Formula	Space group	Functional	Volume [Å³ per atom]
NdB	#63	vdW-DF3-opt2	20.1